crystal & symmetry & case & method & remark & result \\
\hline
loss of Br⁻ from InBrI on gas-phase electron attachment to leave neutral InI & - & - & B2GP-PLYP-D3(BJ)//ωB97X-D3(BJ) & not checked against measurements & thermodynamic threshold energy at 0 K -1.74 eV \\
(2×2)-O/Ru(0001) with 1/4 ML of O at hcp sites & - & reaction Ru(dmbd)(CO)3 → Ru(dmbd)(CO)2* + CO* (dissociative adsorption; dmbd = 2,3-dimethylbutadiene), 1.01 nm² surface cell & transition-state theory on rev-vdW-DF2//r²SCAN+rVV10 & r2SCAN+rVV10 missed its lab check on barriers & log10(k/s⁻¹) from the adsorbed state at 100 °C 5.0; log10(k/s⁻¹) from the adsorbed state at 200 °C 6.9; log10(k/s⁻¹) from the adsorbed state at 300 °C 8.1; log10(k/s⁻¹) from the adsorbed state at 400 °C 8.9 \\
O interstitial in amorphous InGaZnO$_{4}$ (cooling rate 270 K/ps) & - & at a site where it rests at charge 0 as a peroxide ion, with O bonded to In at 2.18 Å, In at 2.21 Å, and O bonded to In at 2.11 Å, Fermi level at the conduction band minimum, against ½O2 & HSE06 & a learned potential made the glass; not checked against measurements, and a related check on crystals missed; one site in one model & formation energy of the defect in the 0 charge state 0.92 eV; formation energy of the defect in the -2 charge state -0.83 eV \\
4H-SiC (0001) surface with all dangling bonds capped by H & - & reaction CH3(g) + H* → CH4(g) (abstraction by a radical) at a surface Si atom, 0.98 nm² surface cell & r²SCAN+rVV10 & - & d(C–H) at the TS (bond formed) 1.66 angstrom; R(Si-H) in the transition-state geometry, bond broken 1.60 angstrom; minimum possible magnitude of the imaginary frequency at the saddle point 648 cm^-1 \\
amorphous indium gallium zinc oxide with an atomic ratio of In:Ga:Zn = 4:1:1 & - & O atom (bonded to 2 Ga and 1 Zn; to 1 In, 2 Ga and 1 Zn without the defect; 3.74 Å from the defect) at an O vacancy (charge +2; the missing O was bonded to 2 In and 1 Ga; nearest metals In at 2.1 Å, In at 2.2 Å, Ga at 2.2 Å, In at 3.2 Å and In at 3.9 Å) & HSE06 on r²SCAN geometries & such values missed their lab check; a learned potential made the glass & ¹⁷O C_Q 4.91 MHz \\
HF-mediated Ga–P bond scission in the GaP model cluster Ga(OH)$_{2}$(H$_{2}$O)-PH$_{2}$ in water & - & with 2 extra explicit water molecules and 1 M etchant, route where the new group first attaches to the metal & ωB97M-V/C-PCM//B3LYP-D4 & this method missed its lab check; the change with temperature is unreliable; the metal has fewer neighbors than in many solids, so may react far more easily than its film; the metal may hold too few waters; ωB97M-V's barriers on metals are below measured ones & log10 of the pseudo-first-order Eyring rate constant per bond in s⁻¹ at 80 °C and 1 mol/L etchant 2.7 \\
methanol adsorbed on clean Ni(111) & - & 1.20 intact molecules per nm² & vdW-DF2 & the same calculation in r2SCAN+rVV10 missed its lab check & E$_{ad}$ (negative values indicate attraction to the surface) -0.46 eV \\
amorphous gallium zinc oxide with an atomic Ga:Zn ratio of 2:1 & - & O atom (of a hydroxyl; neighbours Ga at 1.92 Å (which has 4 O), Zn at 2.01 Å (4 O), Zn at 2.18 Å (4 O); H at 0.985 Å; 0.98 Å from the defect) at interstitial H (charge +1; as a hydroxyl; nearest metals Ga at 2.4 Å, Zn at 2.5 Å, Ga at 2.7 Å, Ga at 2.8 Å and Zn at 2.8 Å) & HSE06 ΔSCF on r²SCAN geometries & a learned potential made the glass; without the cell's charged background, about 0.2 eV higher per unit of positive charge & E$_{B}$(O 1s) − ⟨E$_{B}$(O 1s, defect-free film)⟩ 1.80 eV \\
Hf$_{0.5}$Zr$_{0.5}$O$_{2}$:Cr (Pca2₁, 6.25% cation-site substitution, 1.56% of O sites vacant for charge balance) & - & fully relaxed Hf$_{15}$Zr$_{15}$Cr$_{2}$O$_{63}$ supercell, one special quasi-random structure & r2SCAN & - & mean strain-clamped static permittivity, electronic plus ionic 23.1; static relative permittivity ε$_{r}$ along the long axis a at constant strain 20.0; b-axis static k value at fixed strain 24.6; ε$_{33}$^S (static, polar axis c) 24.6 \\
O-vacancy defect in an a-In-Ga-O film composition of In:Ga = 3:1 (atomic) & - & 180-atom supercell, sample 7 & HSE06 + transition-state theory with r²SCAN prefactors & a learned potential made the glass; not checked against measurements & Arrhenius activation energy of the defect diffusivity (q = +2, 100–400 °C) 1.50 eV; common logarithm of the pre-exponential diffusion constant D₀ in cm² s⁻¹, charge state +2, 100 to 400 °C -3.3 \\
CH$_{3}$-terminated amorphous SiO$_{2}$ (4.1 Si-CH$_{3}$ nm⁻²) & - & C atom (in a molecule with no bond to the surface; bonded to 3 H and Hf) of intact adsorbed Hf(MeCp)2Me(OMe), coverage = 0.69/nm2 & HSE06 ΔSCF on r²SCAN+rVV10 geometries & not checked against measurements; one small patch, and a learned potential made the glass & core-level C 1s binding-energy shift (relative to C bonded to 3 H and Hf in gaseous Hf(MeCp)2Me(OMe)) -0.71 eV \\
Si & Fd$\bar{3}$m & Ta interstitial at the interstitial-type Frank partial dislocation, Burgers vector 1/3⟨111⟩, line along ⟨110⟩, fault plane (111), core structure: 5/7 ring, with every atom fourfold, one defect per 15.4 Å of line & r2SCAN & this method missed its lab check & binding energy to the dislocation in charge state 0 (positive = attractive) 1.46 eV; binding energy to the dislocation in charge state +1 (positive = attractive) 1.44 eV \\
near-interfacial H_i defect in an a-ZrO$_{2}$/a-Al$_{2}$O$_{3}$ stack & - & d = 2.2 Å from interface 1 into a-Al$_{2}$O$_{3}$, bonding: 1 O (q = +1), 1 Al (q = -1) & TASK & one site in one model; shallow levels aren't counted & most stable defect charge state with the Fermi energy at the amorphous ZrO$_{2}$ valence-band edge 1 e; stable charge state with the Fermi level at the conduction band minimum of a-ZrO$_{2}$ -1 e \\
gaseous Pt(OH)2⁺ & - & doublet, cation of: dihydroxoplatinum & ωB97X-D3(BJ) & a ground state's spin is unsure & ZPE 0.741 eV; min. harmonic vib. freq. 114 cm^-1; highest harmonic vibrational frequency 3723 cm^-1 \\
aqueous cleavage of the Si-N bond of Si(NH2)2(OH)-NHSiH3 (a cluster model of silicon nitride) by water (helped by NH4⁺) & - & 3 additional explicit H₂O, etchant at 1 mol L⁻¹, associative reaction path & ωB97M-V/C-PCM//B3LYP-D4 & this method missed its lab check & G$_{rel}$ of the reactant complex (RC) at 25 °C, with the infinitely separated reactants set to zero 27.3 kJ mol⁻¹; Gibbs energy of activation for TS1 measured from the separated reactants (Si-O formation and H transfer, 25 °C) 49.1 kJ mol⁻¹; Gibbs free energy at 25 °C of adduct intermediate Int1 referenced to the infinitely separated reactants -2.2 kJ mol⁻¹; Gibbs free energy of the second transition state (H transfer) relative to the separated reactants at 25 °C 29.6 kJ mol⁻¹; ΔG(separated reactants → adduct Int2) at 25 °C 5.5 kJ mol⁻¹; Gibbs free energy of the third intermediate (adduct) relative to the separated reactants at 25 °C 21.5 kJ mol⁻¹ \\
2,2,6,6-tetramethyl-3,5-heptanedione (enol) adsorbed on bare Co(0001) & - & coverage 0.68 per nm², intact & r²SCAN+rVV10 & - & surface preparation energy (distortion to the adsorption geometry) 0.26 eV; adsorbate distortion energy 2.29 eV; interaction energy of the strained adsorbate and surface in the distortion/interaction analysis -4.14 eV; E$_{ads}$,nl (nonlocal dispersion part of the adsorption energy) -1.15 eV \\
bare Cu(111) & - & reaction Ru(tmm)(CO)3 → Ru(tmm)(CO)2* + CO* (Ru(tmm)(CO)3 = tricarbonyl(trimethylenemethane)ruthenium) at a full inhibitor layer of butanethiol (bound by BuSH → C4H9S* + ½ H2; 6.1 per nm²), less one molecule per cell,, 1.48 nm² cell, gas at 10 Pa & transition-state theory on optB88-vdW//r²SCAN+rVV10 & not checked against measurements; from a constrained structure, not a true saddle; the inhibitors move aside, over an unknown barrier; with estimated vibrations & log10 of the forward rate constant from the adsorbed state (s⁻¹) at 250 °C -17.0 \\
O-vacancy center near the interface of a nitrided SiO$_{2}$ gate dielectric on polar-oriented 4H-SiC & - & in amorphous SiO$_{2}$, 4.3 Å from interface 2 (nitrided SiO$_{2}$ on C-face 4H-SiC(000$\bar{1}$)), site bonded to 2 Si & HSE06 & one site in one model; one charge is only metastable; this method missed its lab check & (+1/0) charge transition level above the VBM of 4H-SiC -0.58 eV; ε(+1/0) relative to the conduction band minimum of 4H-SiC, measured downward 3.71 eV; Fermi level above the amorphous SiO$_{2}$ VBM at which charge states +1 and 0 have equal formation energy 1.73 eV; depth of the (+1/0) defect level below the conduction band edge of amorphous SiO$_{2}$ 5.74 eV \\
aqueous oxidation of the Si-Si bond of SiH2-SiH2 in the ring SiH2(SiH2)3 (a cluster model of amorphous silicon) by H2O2 & - & explicit solvation by 3 extra H2O, etchant conc. 1 M, nonconcerted oxidation, alternate mechanism to the lowest found & PBE0-D3(BJ)/SMD//B3LYP-D4 & this method missed its lab check & ΔG‡ at 25 °C (maximum rise in G from the reactants or any prior minimum) 99.8 kJ mol⁻¹ \\
amorphous Ga$_{2}$O$_{3}$ & - & Ga atom (bonded to 5 O; 3.61 Å from the defect) at interstitial H (charge -1; as H on metal; nearest metals Ga at 1.7 Å, Ga at 1.8 Å, Ga at 2.6 Å, Ga at 3.2 Å and Ga at 3.4 Å) & HSE06 on r²SCAN geometries & such values missed their lab check; a learned potential made the glass; usually not the lowest form at this charge; the sign means little, as η is near 1 & ⁷¹Ga NMR quadrupolar coupling parameter C_Q 17.6 MHz \\
Ta(110) with a top layer of composition Ta0.75Sn0.25 & - & - & PBEsol & the added element's arrangement is assumed & WF 4.40 eV \\
ZnEt2 adsorbed on β-Si3N4(0001) with 6.0 OH and 6.0 NH per nm² & - & 0.67 intact molecules per nm² & rev-vdW-DF2//r²SCAN+rVV10 & not checked against measurements; the surface is metastable, as it has a lower form & E$_{ad}$ (negative values indicate attraction to the surface) -0.43 eV \\
the gas-phase dissociative electron attachment e⁻ + SnMe2(CF3) → SnMe(CF3) + CH3⁻ & - & - & r²SCAN-D4//ωB97X-D3(BJ) & not checked against measurements & thermodynamic threshold energy at 0 K 1.69 eV \\
third transition state for Si–N bond cleavage by aqueous HF$_{2}$⁻ in the silicon nitride cluster model SiF$_{3}$-N(SiH$_{3}$)$_{2}$ & - & 3 further explicit waters, etchant at 1 mol/L, associative path; at this point: 2 H transfers & B3LYP-D4/C-PCM & - & r(Si–N_leaving) 1.893 angstrom; absolute value of the imaginary frequency 554 cm^-1 \\